Computed values

Mn substituting for Nb in Ta2NbSi2 (P4/mbm) (1 in 6) was studied in r²SCAN, where its substitution energy equals 0.5 eV.
Within r²SCAN, a Hg dopant on a Cd site in tetragonal Y2CdGe2 (P4/mbm, #127) (1 in 6) is found to have a substitution energy of 0.2 eV.
Within HSE, a Ge dopant on a P site in orthorhombic In4NPAs2 (Pmm2, #25) (1 in 4) (remark: doubtful: it includes the strain energy of another functional's geometry) is found to have a substitution energy of 1.6 eV.
Within optPBE-vdW, a Ca dopant on a La site in rhombohedral LaZnSbS (R-3m, #166) (1 in 8) is found to have a substitution energy of 1.2 eV.
Within SevenNet-0 (machine-learned potential), a Pd dopant on a Ni site in monoclinic YNi4Zn8 (C2/m, #12) (1 in 8) is found to have a substitution energy of -0.5 eV.
An O dopant on a S site in tetragonal Cs3RbS2 (P-4m2, #115) (1 in 16) was studied in MS0 (remark: doubtful: it includes the strain energy of another functional's geometry), where its substitution energy equals 0.8 eV.
A Sn dopant on a Ga site (13-fold site) in rhombohedral YRuCo2Ga4 (R-3m, #166) (1 in 16) was studied in PET-OMAD-S (machine-learned potential), where its substitution energy equals 0.7 eV.
A Ni dopant on a Co site in tetragonal Ti2CoGa (P4/mmm, #123) (1 in 8) was studied in MACE-MPA-0 (machine-learned potential), where its substitution energy equals 0.0 eV.
Within HSE, a Ni dopant on a Fe site (site 1 of 2) in orthorhombic Fe3O4 (Amm2, #38) (1 in 18) (remark: doubtful: the cells may be in different spin or electronic states, so their differences needn't come from the stated change) is found to have a substitution energy of -0.7 eV.
An Al dopant on a Hg site in beta-HgB4O7 (1 in 4) was studied in HSE (remark: doubtful: it includes the strain energy of another functional's geometry), where its substitution energy equals -3.5 eV.
A Ba dopant on a K site in monoclinic KPbF2Br (C2/c, #15) (1 in 6) was studied in DFT-LDA, where its substitution energy equals -0.5 eV.
Within DFT-LDA, Y substituting for Sc in Mg2ScBiO6 (R3) (1 in 7) (remark: doubtful: it includes the strain energy of another functional's geometry) is found to have a substitution energy of 0.1 eV.
Within PET-OMat-S (machine-learned potential), an As dopant on a Cr site in cubic Laves phase TiCr2 (1 in 16) is found to have a substitution energy of -1.1 eV.
A Ga dopant on an Al site in cubic AlF3 (Pm-3m, #221) (1 in 16) was studied in GGA-PBEsol, where its substitution energy equals 3.9 eV.
Within r²SCAN+rVV10, an O dopant on a F site in tetragonal KFeFCl2 (P4/mmm, #123) (1 in 6) is found to have a substitution energy of 1.5 eV.
A Nb dopant on a Sc site in rhombohedral Sc2Hf2Co3 (R-3m, #166) (1 in 8) was studied in r²SCAN, where its substitution energy equals 0.8 eV.
Within r²SCAN, a Sc dopant on a Hf site in monoclinic CaY2HfAs4 (P2/m, #10) (1 in 4) is found to have a substitution energy of -0.4 eV.
Within TPSS, a Ti dopant on a Sc site (site 3 of 3) in triclinic ScInN2 (P1, #1) (1 in 6) (remark: doubtful: it includes the strain energy of another functional's geometry) is found to have a substitution energy of 0.9 eV.
Within HSE, Te substituting for Cu (site 1 of 2) in Cu3PS4 (Pmn21) (1 in 12) (remark: doubtful: it includes the strain energy of another functional's geometry) is found to have a substitution energy of 3.2 eV.
A Cd dopant on a Cu site in tetragonal LuCu2O4 (I41/a, #88) (1 in 8) was studied in GGA-PBEsol, where its substitution energy equals -0.1 eV.
Within r²SCAN+D3(BJ)-ATM+SOC, an Y dopant on a Mg site in antifluorite Mg2Ge (Fm-3m, #225) (1 in 32) is found to have a substitution energy of -0.2 eV.
Ba substituting for La in CaLaPdCu (Amm2) (1 in 6) was studied in GGA-PBEsol, where its substitution energy equals 0.6 eV.
A Zn dopant on a Ca site in monoclinic CaGe2O5 (1 in 4) was studied in MACE-MPA-0 (machine-learned potential), where its substitution energy equals 4.5 eV.
Within r²SCAN+rVV10, an Ir dopant on a Pt site (site 5 of 6) in monoclinic Pt6Pd4Si5 (C2, #5) (1 in 12) (remark: doubtful: it includes the strain energy of another functional's geometry) is found to have a substitution energy of -0.1 eV.
Within vdW-DF, a Re dopant on a Mg site in cubic MgO2 (1 in 8) (remark: doubtful: it includes the strain energy of another functional's geometry) is found to have a substitution energy of 2.1 eV.
Within GGA-PBEsol, a Ti dopant on a Sc site in cubic LaScAl2 (Fm-3m, #225) (1 in 8) (remark: doubtful) is found to have a substitution energy of 1.0 eV.
Within MACE-MPA-0+D3(BJ) (machine-learned potential), a Bi dopant on a Se site (site 3 of 5) in trigonal Hf2Sn2S3Se5 (P3m1, #156) (1 in 15) is found to have a substitution energy of 2.2 eV.
Within PET-OMat-S (machine-learned potential), a Sb dopant on a Nb site in a sheet of HfNb2Se6 (1 in 6) is found to have a substitution energy of 2.0 eV.
Fe substituting for Si in Co2HfSi2 (I4/mmm) (1 in 10) was studied in AM05 (remark: doubtful: it includes the strain energy of another functional's geometry), where its substitution energy equals 2.4 eV.
A Se dopant on a S site (site 4 of 5) in trigonal Hf2TaS5Te (P3m1, #156) (1 in 20) was studied in HSE06+D3(BJ), where its substitution energy equals 0.6 eV.
B substituting for Si (site 3 of 5) in GeSi5 (Cc) (1 in 60) was studied in vdW-DF2 (remark: doubtful: it includes the strain energy of another functional's geometry), where its substitution energy equals 0.8 eV.
Se substituting for P (site 5 of 8) in In5Ga3P8 (Cm) (1 in 24) was studied in GGA-PBEsol (remark: doubtful), where its substitution energy equals 0.1 eV.